monoclinic Li₁₀Hf₂MoN₈ (P2₁); r²SCAN; separation ΔE between the top valence band and the next lower band at the hole band edge: 0.01 eV; smallest splitting between the lowest and next conduction bands near the conduction band minimum: 0.07 eV
orthorhombic InSCl (Pmmn); r2SCAN+rVV10; separation ΔE between the top valence band and the next lower band at the hole band edge: 0.96 eV; smallest splitting between the lowest and next conduction bands near the conduction band minimum: 0.02 eV; smallest separation ΔE_min to the next band for near-edge hole states: 0.75 eV; splitting between the spin-up and spin-down conduction band minima: 0.00 eV; energy separation between the VBM and the opposite-spin valence band edge: 0.00 eV; hole effective mass averaged in the layer plane: 0.59 mₑ
Ba2HfS4 (I4/mmm); r²SCAN; separation ΔE between the top valence band and the next lower band at the hole band edge: 0.16 eV; minimum vertical separation between the two lowest conduction bands near the CBM: 0.92 eV; smallest separation ΔE_min to the next band for near-edge hole states: 0.09 eV
tetragonal Sr₄SnS₅ (I4/mmm); a calculation of effective masses (r2SCAN on HSE06's structure, without spin-orbit coupling); separation ΔE between the top valence band and the next lower band at the hole band edge: 2.17 eV; smallest splitting between the lowest and next conduction bands near the conduction band minimum: 0.91 eV; smallest separation ΔE_min to the next band for near-edge hole states: 2.07 eV; larger of mean me* and mean mh* at the r²SCAN level: 0.21 mₑ
infinite-layer SrFeO₂ (P4/mmm); r²SCAN; separation ΔE between the top valence band and the next lower band at the hole band edge: 0.89 eV; smallest splitting between the lowest and next conduction bands near the conduction band minimum: 1.19 eV; smallest separation ΔE_min to the next band for near-edge hole states: 0.33 eV
monoclinic Sr₃O₂I₂ (C2/m); r2SCAN+rVV10; separation ΔE between the top valence band and the next lower band at the hole band edge: 0.52 eV; smallest splitting between the lowest and next conduction bands near the conduction band minimum: 0.86 eV; smallest separation ΔE_min to the next band for near-edge hole states: 0.30 eV; splitting between the spin-up and spin-down conduction band minima: 0.00 eV; energy separation between the VBM and the opposite-spin valence band edge: 0.00 eV; average effective mass of the heavier carrier: 7.05 mₑ
orthorhombic Ga₇Sb₅Se₂I₂ (Imm2); r2SCAN+rVV10; separation ΔE between the top valence band and the next lower band at the hole band edge: 0.43 eV; smallest splitting between the lowest and next conduction bands near the conduction band minimum: 0.23 eV; smallest separation ΔE_min to the next band for near-edge hole states: 0.37 eV; mean in-plane effective mass of electrons me*: 0.12 mₑ
ZnIn2S4 (R3m); r2SCAN+rVV10; separation ΔE between the top valence band and the next lower band at the hole band edge: 0.00 eV; smallest splitting between the lowest and next conduction bands near the conduction band minimum: 0.39 eV; smallest separation ΔE_min to the next band for near-edge hole states: 0.00 eV; average effective mass of the heavier carrier: 0.81 mₑ
cubic Li₂O (Fm3̄m); r²SCAN; separation ΔE between the top valence band and the next lower band at the hole band edge: 0.00 eV; smallest separation ΔE_min to the next band for near-edge hole states: 0.00 eV; splitting between the spin-up and spin-down conduction band minima: 0.00 eV; energy separation between the VBM and the opposite-spin valence band edge: 0.00 eV; average effective mass of the heavier carrier: 2.18 mₑ; electron–hole mass asymmetry (larger mean mass divided by smaller): 4.18
rhombohedral BaIn₂W₂O₈ (R3̄m); r²SCAN; separation ΔE between the top valence band and the next lower band at the hole band edge: 2.88 eV; smallest splitting between the lowest and next conduction bands near the conduction band minimum: 0.69 eV; smallest separation ΔE_min to the next band for near-edge hole states: 2.75 eV
Si12O23 (P1); r²SCAN; separation ΔE between the top valence band and the next lower band at the hole band edge: 0.68 eV; smallest splitting between the lowest and next conduction bands near the conduction band minimum: 0.41 eV; smallest separation ΔE_min to the next band for near-edge hole states: 0.53 eV; splitting between the spin-up and spin-down conduction band minima: 0.00 eV; energy separation between the VBM and the opposite-spin valence band edge: 0.00 eV; average effective mass of the heavier carrier: 9.73 mₑ
orthorhombic ZnGa₂O₄ (Imma); r²SCAN; separation ΔE between the top valence band and the next lower band at the hole band edge: 0.20 eV; smallest splitting between the lowest and next conduction bands near the conduction band minimum: 2.76 eV; smallest separation ΔE_min to the next band for near-edge hole states: 0.13 eV
monoclinic Cs₃Ag₂Ge₂Cl₉ (Cm); r²SCAN; separation ΔE between the top valence band and the next lower band at the hole band edge: 0.41 eV; smallest splitting between the lowest and next conduction bands near the conduction band minimum: 0.72 eV; smallest separation ΔE_min to the next band for near-edge hole states: 0.35 eV; splitting between the spin-up and spin-down conduction band minima: 0.00 eV; energy separation between the VBM and the opposite-spin valence band edge: 0.00 eV
orthorhombic Ge₂SeBr₂ (Pmn2₁); r2SCAN+rVV10; separation ΔE between the top valence band and the next lower band at the hole band edge: 0.90 eV; smallest splitting between the lowest and next conduction bands near the conduction band minimum: 0.00 eV; smallest separation ΔE_min to the next band for near-edge hole states: 0.65 eV; splitting between the spin-up and spin-down conduction band minima: 0.00 eV; energy separation between the VBM and the opposite-spin valence band edge: 0.00 eV; hole effective mass averaged in the layer plane: 0.28 mₑ
TlCuMnSe2 (I-4m2); r²SCAN; separation ΔE between the top valence band and the next lower band at the hole band edge: 0.14 eV; smallest splitting between the lowest and next conduction bands near the conduction band minimum: 0.11 eV; smallest separation ΔE_min to the next band for near-edge hole states: 0.09 eV; splitting between the spin-up and spin-down conduction band minima: 0.00 eV; energy separation between the VBM and the opposite-spin valence band edge: 0.00 eV
Ruddlesden-Popper Ba₃Zr₂S₇ (I4/mmm); r2SCAN+rVV10; separation ΔE between the top valence band and the next lower band at the hole band edge: 0.22 eV; smallest splitting between the lowest and next conduction bands near the conduction band minimum: 0.06 eV; smallest separation ΔE_min to the next band for near-edge hole states: 0.01 eV; splitting between the spin-up and spin-down conduction band minima: 0.00 eV; energy separation between the VBM and the opposite-spin valence band edge: 0.00 eV; average effective mass of the heavier carrier: 1.14 mₑ
trigonal AlGe₂Se (P3̄m1); r2SCAN+rVV10; separation ΔE between the top valence band and the next lower band at the hole band edge: 0.00 eV; smallest splitting between the lowest and next conduction bands near the conduction band minimum: 0.56 eV; smallest separation ΔE_min to the next band for near-edge hole states: 0.00 eV; hole effective mass averaged in the layer plane: 0.30 mₑ
hexagonal MgAl₂S₄ (P6₃mc); r2SCAN+rVV10; separation ΔE between the top valence band and the next lower band at the hole band edge: 0.00 eV; smallest splitting between the lowest and next conduction bands near the conduction band minimum: 0.00 eV; smallest separation ΔE_min to the next band for near-edge hole states: 0.00 eV; hole effective mass averaged in the layer plane: 1.58 mₑ
monoclinic LiAl₇Si₂N₁₀ (P2₁); r²SCAN; separation ΔE between the top valence band and the next lower band at the hole band edge: 0.14 eV; smallest splitting between the lowest and next conduction bands near the conduction band minimum: 0.33 eV; smallest separation ΔE_min to the next band for near-edge hole states: 0.00 eV; splitting between the spin-up and spin-down conduction band minima: 0.00 eV; energy separation between the VBM and the opposite-spin valence band edge: 0.00 eV
monoclinic InRhSe₂Cl₂ (P2₁/m); r2SCAN+rVV10; separation ΔE between the top valence band and the next lower band at the hole band edge: 0.66 eV; smallest splitting between the lowest and next conduction bands near the conduction band minimum: 0.37 eV; smallest separation ΔE_min to the next band for near-edge hole states: 0.38 eV; electron effective mass along the lightest in-plane direction: 0.51 mₑ; in-plane electron mass anisotropy m*_max/m*_min: 7.5
trigonal NaLiZnO₂ (P3m1); r²SCAN; separation ΔE between the top valence band and the next lower band at the hole band edge: 0.00 eV; smallest separation ΔE_min to the next band for near-edge hole states: 0.00 eV; splitting between the spin-up and spin-down conduction band minima: 0.00 eV; energy separation between the VBM and the opposite-spin valence band edge: 0.00 eV
rhombohedral LiMnSb (R3̄m); r²SCAN; separation ΔE between the top valence band and the next lower band at the hole band edge: 0.00 eV; smallest splitting between the lowest and next conduction bands near the conduction band minimum: 0.17 eV; smallest separation ΔE_min to the next band for near-edge hole states: 0.00 eV
Ba3Sc2O5Te (P4/mmm); r²SCAN; separation ΔE between the top valence band and the next lower band at the hole band edge: 0.00 eV
rhombohedral ZnIn₂Se₄ (R3m); r2SCAN+rVV10; separation ΔE between the top valence band and the next lower band at the hole band edge: 0.00 eV; smallest splitting between the lowest and next conduction bands near the conduction band minimum: 1.35 eV; smallest separation ΔE_min to the next band for near-edge hole states: 0.00 eV; average effective mass of the heavier carrier: 0.75 mₑ; contrast in directionality between electrons and holes: 9.9